Calculated properties

formula, space group, theory, result
ZnSr2AsPO8, R3m, PBEsol, strong-absorption onset (α = 10 μm⁻¹) 4.061 eV; R(589 nm) 11.40 %; real refractive index (589 nm) 2.020; imaginary refractive index (589 nm) 0.000; real refractive index (193 nm) 2.300; imaginary refractive index (193 nm) 0.653
aluminate sodalite Al6Sr4O12S, -, SevenNet-l3i5 (machine-learned potential), enthalpy of formation -3.0 eV atom⁻¹